[r²SCAN+D3(BJ)] Zr2NbReS8 (Imm2), +1.5% uniaxial strain along [001], other dimensions held: density of states within about 0.4 eV of the Fermi level = 0.294 states/eV per atom, energy relative to the unstrained cell = 2.303 meV/atom, uniaxial stress, positive in tension = 2.434 GPa
[HISS] NbHfS4 (P-3m1, No. 164), +1.6% uniaxial strain along [1-100]: density of states within about 0.4 eV of the Fermi level = 0.281 states/eV per atom
[BEEF-vdW] Fe2Ni9Ge (P4/mmm): density of states within about 0.4 eV of the Fermi level = 0.854 states/eV per atom, spin polarisation near the Fermi level = -48.65 %, largest spin moment on one atom = 2.952 μB
[MS2] V4SiSe8 (F-43m, No. 216): density of states within about 0.4 eV of the Fermi level = 0.432 states/eV per atom, spin polarisation near the Fermi level = 88.76 %, largest spin moment on one atom = 1.947 μB
[DFT (r2SCAN)] Ir2MgO6 (Cmmm, No. 65): density of states within about 0.4 eV of the Fermi level = 0.476 states/eV per atom, energy relative to the P42/mnm order = 25.68 meV/atom
[DFT (r2SCAN)] PbTiC2 (P3m1, No. 156): density of states within about 0.4 eV of the Fermi level = 0.245 states/eV per atom
[DFT (r2SCAN)] Sr2YO3 (P-3m1), P-3m1 order with 33% unlike pairs: density of states within about 0.4 eV of the Fermi level = 0.226 states/eV per atom
[hybrid DFT (HSE06)] SnVW2S8 (P3m1, No. 156): density of states within about 0.4 eV of the Fermi level = 0.265 states/eV per atom, spin polarisation near the Fermi level = 42.30 %, largest spin moment on one atom = 1.216 μB
[AM05] AlIn5N4P2 (P3m1, No. 156), +1% uniaxial strain along [11-20]: density of states within about 0.4 eV of the Fermi level = 0.091 states/eV per atom
[N12] In5Ni (I4/mcm, No. 140), -1.5% biaxial strain in the (001) plane: density of states within about 0.4 eV of the Fermi level = 0.381 states/eV per atom
[r²SCAN+rVV10] AgCr3Se8 (C2/m, No. 12), no spin: density of states within about 0.4 eV of the Fermi level = 0.720 states/eV per atom
[DFT (PBEsol)] NiMnPd6S8 (P2/m, No. 10), -0.5% uniaxial strain along [100]: density of states within about 0.4 eV of the Fermi level = 0.297 states/eV per atom, spin polarisation near the Fermi level = -33.10 %, largest spin moment on one atom = 3.525 μB, energy relative to the unstrained cell = 0.114 meV/atom, uniaxial stress, positive in tension = -0.409 GPa
[DFT (PBEsol)] In3TiSn2O6 (C2/m), C2/m order with 67% unlike pairs: density of states within about 0.4 eV of the Fermi level = 0.246 states/eV per atom, largest spin moment on one atom = 0.510 μB
[DFT (LDA)] SnCdAg2Se4 (Ama2, No. 40): density of states within about 0.4 eV of the Fermi level = 0.352 states/eV per atom
[hybrid DFT (HSE06)] SnIn3Sc3Se8 (R-3m, No. 166): density of states within about 0.4 eV of the Fermi level = 0.095 states/eV per atom
[DFT (LDA)] Ag2Mn2AsS6 (C2/m, No. 12), no spin: density of states within about 0.4 eV of the Fermi level = 0.531 states/eV per atom
[MS-B86bl] HfTaTi2O8 (C2/m), +4.5% biaxial strain in the (001) plane: density of states within about 0.4 eV of the Fermi level = 0.196 states/eV per atom, spin polarisation near the Fermi level = 93.37 %, largest spin moment on one atom = 0.447 μB
[DFT (r2SCAN)] Cu2C3S3 (P-1, No. 2), at 6 GPa: density of states within about 0.4 eV of the Fermi level = 0.214 states/eV per atom
[vdW-DF-C09] In8Ge3 (C2/m), +1.2% biaxial strain in the (001) plane (remark: doubtful): density of states within about 0.4 eV of the Fermi level = 0.441 states/eV per atom
[DFT (PBEsol)] Nb7Ta4 (P-1, No. 2), -1.5% biaxial strain in the (001) plane, other dimensions held: density of states within about 0.4 eV of the Fermi level = 1.354 states/eV per atom, energy relative to the unstrained cell = 11.37 meV/atom, mean in-plane stress, positive in tension = -6.576 GPa
[r²SCAN+SOC] RaRbF6 (P3, No. 143) (remark: doubtful: the cells may differ in a second way, such as a distortion that only some of them made, so their differences needn't come from the stated change): density of states within about 0.4 eV of the Fermi level = 0.394 states/eV per atom
[r²SCAN+D4] BaLuP2O8 (P-3m1): density of states within about 0.4 eV of the Fermi level = 0.777 states/eV per atom
[DFT (PBEsol)] Ni2UB2C (I4/mmm, No. 139), +1.5% uniaxial strain along [110]: density of states within about 0.4 eV of the Fermi level = 1.012 states/eV per atom, largest spin moment on one atom = 1.051 μB, energy relative to the unstrained cell = 2.676 meV/atom, uniaxial stress, positive in tension = 5.132 GPa
[hybrid DFT (HSE06)] Nb6Fe7 (R-3m): density of states within about 0.4 eV of the Fermi level = 0.606 states/eV per atom, spin polarisation near the Fermi level = 26.06 %, largest spin moment on one atom = 2.933 μB
[HISS] Co2Nb (P63/mmc, No. 194), -1.5% uniaxial strain along [0001]: density of states within about 0.4 eV of the Fermi level = 0.376 states/eV per atom, spin polarisation near the Fermi level = 9.19 %, largest spin moment on one atom = 2.104 μB
[vdW-DF3-opt1] Sn5In7 (Pmm2, No. 25) (remark: doubtful): density of states within about 0.4 eV of the Fermi level = 0.447 states/eV per atom
[DFT (r2SCAN)] Nb10Ta (C2/m, No. 12), +1.5% biaxial strain in the (001) plane: density of states within about 0.4 eV of the Fermi level = 1.352 states/eV per atom, energy relative to the unstrained cell = 3.069 meV/atom, mean in-plane stress, positive in tension = 2.040 GPa
[OFR2] Al3Ti3CN5 (P3m1, No. 156): density of states within about 0.4 eV of the Fermi level = 0.195 states/eV per atom
[PBEsol+SOC] Ni2PtFe2Mn (P4mm, No. 99), +2% biaxial strain in the (001) plane (remark: doubtful): density of states within about 0.4 eV of the Fermi level = 0.981 states/eV per atom, largest spin moment on one atom = 3.307 μB, largest orbital moment on one atom, in size = 0.065 μB
[MS1] TaNbW2Co8 (P3m1), -4.5% uniaxial strain along [1-100], other dimensions held: density of states within about 0.4 eV of the Fermi level = 1.230 states/eV per atom
[r²SCAN+rVV10] Ag9Al5Si (R3): density of states within about 0.4 eV of the Fermi level = 0.212 states/eV per atom
[hybrid DFT (HSE06)] In6PBi2Sb3 (Cm, No. 8), +1% uniaxial strain along [001]: density of states within about 0.4 eV of the Fermi level = 0.055 states/eV per atom